Computed values

formula  space group  method  result
Pd6Y2Sb3  P-62m  DFT-r2SCAN  bulk modulus B 105 GPa
V2Sr2O7  C2/m  DFT-r2SCAN  m*_DOS (electrons) 8.1 m_e; NC (300 K) 5.7e+20 cm^-3; energy separation between the two lowest conduction bands 0.00 eV; hole effective mass mh* 3.9 m_e; valence band DOS mass 4.0 m_e; VB effective density of states at room temperature 2e+20 cm^-3